crystal	symmetry	functional	cell length a [Å]	lattice constant c [Å]	mass density [g/cm^3]	mean NN distance [Å]
wurtzite SiGe	P63mc	r2SCAN	3.904	6.453	3.928	2.396